Computed values

We ran r2SCAN+rVV10 with HSE06 band edges on orthorhombic CrB (111) on an orthorhombic AlGaN₂ (110) [wurtzite (10-10)] substrate, coincidence cell 2 (remark: this method failed a lab check: a barrier's change between two metals on one substrate) and found that its n-type barrier height is 1.61 eV and its p-type barrier height is 2.78 eV.
When cubic NbN (100) on a cubic ZnSe (110) substrate is calculated with r2SCAN+rVV10 with HSE06 band edges (remark: this method failed a lab check: a barrier's change between two metals on one substrate), the n-type barrier height is 0.674 eV and the p-type barrier height is 1.67 eV.
We ran r2SCAN with HSE06 band edges on YSi on GaP(001) (remark: this method failed a lab check: a barrier's change between two contacts on one III–V crystal; this method failed a lab check: a barrier's change between two nitrides or other such compounds on Si or Ge) and found that its n-type barrier height is 1.05 eV and its p-type barrier height is 1.19 eV.
When the ML MoTe₂/TiC (100) interface is calculated with r2SCAN+rVV10 with HSE06 band edges (remark: this method failed a lab check: a barrier's change between two contacts, against spectra), the n-type barrier height is 0.578 eV and the p-type barrier height is 0.798 eV.
We ran r2SCAN+rVV10 with HSE06 band edges on I41/amd Mo2N(101) on Fm-3m CdF2(111) (remark: this method failed a lab check: a barrier's change between two metals on one substrate) and found that its n-type barrier height is 0.0507 eV and its p-type barrier height is 5.17 eV.
When I41/amd Sn(100) on C2/m Ga2O3(100) is calculated with r2SCAN+rVV10 with HSE06 band edges (remark: this method failed a lab check: a barrier's change between two metals on one substrate), the n-type barrier height is 0.151 eV and the p-type barrier height is 4.02 eV.
We ran r2SCAN+rVV10 with HSE06 band edges on monolayer WSe2 on Al(100) (remark: this method failed a lab check: a barrier's change between two contacts, against spectra) and found that its n-type barrier height is 0.849 eV and its p-type barrier height is 0.900 eV.
When the Tl (0001)–Ca-terminated CaZrO₃ (010) interface is calculated with r2SCAN+rVV10 with HSE06 band edges, the n-type barrier height is 2.20 eV.
When cubic LaS (100) on a tetragonal MgSiAs₂ (001) substrate is calculated with r2SCAN+rVV10 with HSE06 band edges (remark: this method failed a lab check: a barrier's change between two metals on one substrate), the n-type barrier height is 1.18 eV and the p-type barrier height is 0.576 eV.
When TiSi₂ (001) [Cmcm] on a scheelite-type SrZnF₄ (101) substrate is calculated with r2SCAN+rVV10 with HSE06 band edges (remark: this method failed a lab check: a barrier's change between two metals on one substrate), the n-type barrier height is 1.95 eV and the p-type barrier height is 5.71 eV.
When the Pt (001)–LaAlO₃ (101̄0) interface is calculated with r2SCAN+rVV10 with HSE06 band edges, the n-type barrier height is 2.92 eV.
When the ML TiS₃/TiN (100) interface is calculated with r2SCAN+rVV10 with HSE06 band edges (remark: this method failed a lab check: a barrier's change between two contacts, against spectra), the n-type barrier height is 0.0632 eV and the p-type barrier height is 1.05 eV.